Computed values

We ran PBEsol on a neutral Si-on-Ge antisite defect in GeSi2 [P-3m1, #164] (in-plane biaxial strain of +1%, (0001) orientation (pseudocubic {111}), 24-atom simulation cell) and found that its mean outward shift of the defect site's first shell of neighbours is -0.034 Å and its largest shift of a host atom is 0.042 Å.
We ran PBE on a neutral Y-on-Ga antisite defect in YSc2GaN4 [R3m, #160] (32 atoms per supercell) and found that its mean outward shift of the defect site's first shell of neighbours is 0.091 Å and its largest shift of a host atom is 0.111 Å.
We ran PBEsol on a neutral vacancy on the In sublattice in indium arsenide (32 atoms per supercell) and found that its mean outward shift of the defect site's first shell of neighbours is -0.408 Å and its largest shift of a host atom is 0.408 Å.
We ran PBE on a neutral Sc vacancy (site 1 of 2) in Sc3InN4 [I4/mmm] (32-atom cell) and found that its mean outward shift of the defect site's first shell of neighbours is 0.140 Å and its largest shift of a host atom is 0.172 Å.
We ran PBE on a neutral vacancy on the N sublattice in Hf4C3N [R-3m, #166] (32 atoms per supercell) and found that its mean outward shift of the defect site's first shell of neighbours is 0.042 Å and its largest shift of a host atom is 0.046 Å.
When a neutral vacancy on the Ga sublattice (site 1 of 2) in LaBiGa2O6 [R3, #146] (30 atoms per supercell) is calculated with PBE, the mean outward shift of the defect site's first shell of neighbours is 0.191 Å and the largest shift of a host atom is 0.353 Å.
We ran PBEsol on a neutral vacancy on the Li sublattice (6-fold site) in alpha-lithium nitride (32 atoms per supercell) and found that its mean outward shift of the defect site's first shell of neighbours is -0.209 Å and its largest shift of a host atom is 0.534 Å.
We ran PBE+D3(BJ) on a neutral Cr-on-W antisite defect in WCrS2Se2 [P3m1, #156] (24 atoms per supercell) and found that its mean outward shift of the defect site's first shell of neighbours is -0.077 Å and its largest shift of a host atom is 0.086 Å.